formula & space group & case & functional & remark & result \\
\hline
InPt$_{9}$Ti$_{2}$ & P4/mmm, no. 123 & substitutional vanadium on the titanium site, substituted fraction x = 1/4 & HISS & doubtful & net spin magnetization integrated over the cell 3.634 μ_B \\
Ge2S3Se & Cm & I substituting for Se, 1 in 6 & PBEsol+D3(BJ) & doubtful: the moment doesn't fit the electron count, so bands are partly filled on this k-mesh & net spin magnetization integrated over the cell 0.790 μ_B; largest local magnetic moment (spin contribution) 0.169 μ_B \\
AgFr$_{5}$Sb$_{2}$ & R-3m, no. 166 & Sn$_{Sb}$ center, substituted fraction x = 1/8 & rSCAN & - & net spin magnetization integrated over the cell 1 μ_B; largest local magnetic moment (spin contribution) 0.340 μ_B \\
Ti2VO6 & C222 & Pd substituting for V, 1 in 4 & HISS & - & net spin magnetization integrated over the cell 1 μ_B; largest local magnetic moment (spin contribution) 0.775 μ_B \\
Br$_{5}$CdCs$_{3}$ & I4/mcm, no. 140 & Al$_{Cd}$ center, substituted fraction x = 1/4 & TM & - & net spin magnetization integrated over the cell 1 μ_B; largest local magnetic moment (spin contribution) 0.272 μ_B \\
Na$_{2}$Nb$_{2}$SSe$_{3}$ & P3m1, no. 156 & V$_{Na}^{0}$ center (next to 3 S and 3 Se), supercell of 32 atoms & AM05 & doubtful & net spin magnetization integrated over the cell 0.042 μ_B; largest local magnetic moment (spin contribution) 0.009 μ_B \\
C$_{2}$HfN$_{2}$Ti$_{3}$ & P4mm, no. 99 & substitutional vanadium on the titanium site (site 1 of 3), substituted fraction x = 1/12 & HISS & - & net spin magnetization integrated over the cell 1.392 μ_B; largest local magnetic moment (spin contribution) 2.047 μ_B \\
IrO$_{4}$Rb$_{4}$ & C2/m, no. 12 & V$_{O}^{0}$ center, supercell of 36 atoms & PBEsol & - & net spin magnetization integrated over the cell 8 μ_B; largest local magnetic moment (spin contribution) 1.177 μ_B \\